[hybrid DFT (HSE06)] monoclinic TlHfS₂F (P2₁/m, monoclinic): cell volume per atom = 24.4 Å3/atom
[PBEsol+D3(BJ)] monoclinic SnSSe (P2/m, monoclinic), free-standing 2D crystal, 2 layers: computed lowest direct band-gap energy E_dir = 0.917 eV
[PET-MAD-S 1.6 (machine-learned potential)] cubic calcium nitride fluoride (Fd3̄m, cubic): G_Hill = 51.85 GPa, Hill Young's modulus EH = 125.8 GPa, stiffness matrix element C11 = 130.4 GPa, stiffness matrix element C12 = 44.65 GPa, stiffness matrix element C44 = 58.88 GPa, Voigt-Reuss-Hill Poisson ratio ν_VRH = 0.214
[DFT-PBEsol] rhombohedral YScAl₂N₄ (R3m, rhombohedral), (112̄0) surface, 4.7 Å film (remark: doubtful: the cell isn't fully relaxed): VBM depth below vacuum = 3.84 eV
[DFT-PBEsol] rhombohedral CsO₃Br (R3m, rhombohedral), (112̄0) surface, 9.7 Å film: VBM depth below vacuum = 6.62 eV
[rVV10] monoclinic MnGeCl₄ (C2/m, monoclinic): K0 = 24 GPa
[LDA+U] tetragonal Dy₂CuGa (P4/mmm, tetragonal) (remark: not the ground state): computed band gap = 0.00 eV
[hybrid DFT (HSE06)] tetragonal Cu₂InAlSe₄ (I4̄2m, tetragonal), (100) surface, 14.2 Å film: VBM depth below vacuum = 5.13 eV